Cu26Pb [Fm-3m] / DFT-r2SCAN / bulk modulus B 151 GPa
Zn16TeS15 [I-43m] / DFT-r2SCAN / bulk modulus B 76 GPa
ScAuAl [P-62c] / DFT-r2SCAN / bulk modulus B 113 GPa
ScAu4 [I4/m] / DFT-r2SCAN / bulk modulus B 144 GPa
Cu26Au [Fm-3m] / DFT-r2SCAN / bulk modulus B 164 GPa